Q: What does HSE06 give for a (001) slab of KAuO$_{2}$ [Pmmm] (top layer half a layer of K, then O, from the bulk band edges)?
A: The ionization potential is 2.8 eV.

Q: What does r²SCAN with HSE06 band edges give for a Sb$_\text{Ge}$ center in Ag$_{2}$MgGeS$_{4}$ [I$\bar{4}$]?
A: The transition level above valence band (+1/0) is 1.35 eV, the transition level below conduction band (+1/0) is 1.08 eV, the transition level above valence band (0/-1) is 1.79 eV and the transition level below conduction band (0/-1) is 0.64 eV.

Task: estimate the r2SCAN result for a (010) slab of Ba$_{2}$FeNi$_{2}$N$_{2}$ [Cmce] (top layer Ba, then NiN).
Answer: tensile surface stress averaged over directions 0.2 N/m

Q: What does r²SCAN with HSE06 band edges give for an As$_\text{P}$ center in NaP [P2$_{1}$2$_{1}$2$_{1}$] (lattice site 4a (0.15 0.18 0.12), growth environment most favourable for its incorporation)?
A: The formation energy with Fermi level in mid gap is 0.03 eV.

Q: What does r2SCAN give for a (103) slab of BaMn$_{2}$P$_{2}$ [I4/mmm] (top layer Mn, then P)?
A: The moment within spheres of topmost atoms (Mn) is 3.92 μB.

Q: What does r²SCAN+U+rVV10 give for Mg$_{3}$MnCl$_{8}$ [R$\bar{3}$m]?
A: The energy of formation is -2.0 eV per atom.

Q: What does r2SCAN give for the (211) surface of ReAl12 [Im-3] (ending in 2 Al over Al)?
A: The work function is 4.2 eV.

Task: estimate the r2SCAN result for a neutral Hf vacancy in Hf7ZrO16 [I-4m2] (site 2a at 0 0 0, Hf-rich).
Answer: defect formation energy 14.5 eV

Task: estimate the RPA+ on r²SCAN's orbitals result for migration of the Mg$_\text{Sc}$–V$_\text{Sc}$ pair in bixbyite Sc$_{2}$O$_{3}$ (q = -4) (remark: The guest and the vacancy have formal charges of one sign, so they may repel, and be kept together only by the definition; this method missed its lab check).
Answer: migration barrier (in all three dimensions) 2.51 eV

Q: What does r2SCAN give for a (10$\bar{1}$1) slab of w-BAs (top layer B, then As, from the bulk band edges)?
A: The ionization potential is 4.7 eV.

Q: What does DD-RSH-CAM give for a Li$_\text{Be}$ center in La$_{3}$BeAlS$_{7}$ [P6$_{3}$]?
A: The transition level above valence band (+1/-1) is 0.85 eV and the transition level below conduction band (+1/-1) is 2.47 eV.

Q: What does r²SCAN+rVV10 with HSE06 band edges give for a Se$_\text{Cd}$ center in Cd$_{3}$BeSe$_{4}$ [P$\bar{4}$3m] (in the growth limit that most favours this defect)?
A: The formation energy with Fermi level at valence band top (charge +2) is 0.50 eV, the formation energy with Fermi level at valence band top (charge +1) is 0.72 eV, the formation energy with Fermi level at valence band top (charge 0) is 1.31 eV, the formation energy with Fermi level at valence band top (charge -1) is 3.08 eV and the formation energy with Fermi level at valence band top (charge -2) is 4.61 eV.

Task: estimate the r2SCAN result for a neutral V$_\text{K}$ center in K$_{2}$Ru(SO$_{4}$)$_{2}$·6H$_{2}$O [P2$_{1}$/c] (μ_K at the K-rich limit).
Answer: unrelaxed formation energy 2.97 eV

Task: estimate the r2SCAN result for a (001) slab of La$_{2}$Mn$_{2}$O$_{3}$Se$_{2}$ [I4/mmm] (top layer half a layer of Se, then La and, on the other side, top layer half a layer of Se, then Mn$_{2}$O).
Answer: mean surface energy 0.87 J/m², filled surface states above valence top 0.34 eV and mean tensile surface stress averaged over directions 0.2 N/m

Task: estimate the r²SCAN+rVV10 with HSE06 band edges result for a V$_\text{Bi}$ center in Bi$_{3}$InTe$_{6}$ [R3m] (3a (0, 0, 0.1)) (remark: further charges may be stable).
Answer: transition level above valence band (+1/-3) 0.26 eV and transition level below conduction band (+1/-3) 0.23 eV

Task: estimate the r²SCAN+rVV10 result for a self-trapped hole in BPS4 [I222] (remark: no self-trapped carrier was found).
Answer: trapping energy 0.00 eV